Simulation summary

Compound	Space group	Case	Method	Remark	Result
Mg2Zn2STe3	No. 6	neutral missing zinc atom (site 2 of 2), 32 atoms/cell	LDA	doubtful: the moment doesn't fit the electron count, so bands are partly filled on this k-mesh	net spin moment of the cell 1.017 μB; largest spin moment on one atom 0.210 μB
Ca2Bi2O7	No. 74	substitutional molybdenum impurity at the bismuth site (site 2 of 2), sublattice concentration 1/8	r²SCAN+rVV10	doubtful: it includes the strain energy of another functional's geometry	substitution energy -4.6 eV
HfCoAl	P31m	neutral Co vacancy (6-fold site), 27-atom cell, from the pure elements	PBEsol	-	defect formation energy 1.0 eV
Rh3Pd	No. 123	(110) facet, 5.7-Å-thick slab	HSE06	doubtful: it includes the strain energy of another functional's geometry	surface energy 2.2 J/m2
WMo2Ge6	No. 71	-	PET-OMat-S (machine-learned potential)	-	energy of formation -0.1 eV/atom
WPt5	No. 65	(010) facet, 11.7-Å-thick slab	HSE06	-	work function 4.9 eV
Pb2CdSeTe2	No. 12	(110) facet, 12.5-Å-thick slab	HSE06	-	electron affinity 3.6 eV
NiAl2O4	No. 141	substitutional beryllium impurity at the nickel site, sublattice concentration 1/4	PBEsol+DMFT	-	largest lasting moment of a d shell in the paramagnet 1.948 μB; largest instantaneous moment of a d shell 1.964 μB
Rh5Pd	No. 123	(110) facet, 7.6-Å-thick slab	r²SCAN	-	mean distance to the nearest neighbour 2.629 Å; distance between the film's outermost nuclei 5.830 Å; shortest distance between two atoms 2.600 Å
Hf4C2AsSe	P-6m2	(11-20) surface, 5.1 Å film	HSE06	-	theoretical band gap 0.0 eV
SmTl	No. 221	(110) facet, 5.5-Å-thick slab	PBEsol	doubtful: the cells may differ in a second way, such as a distortion that only some of them made, so their differences needn't come from the stated change	mean distance to the nearest neighbour 3.313 Å; distance between the film's outermost nuclei 2.998 Å; shortest distance between two atoms 3.313 Å
InGa4P3As2	No. 44	-	r²SCAN	-	mean electron mass 0.09 m_e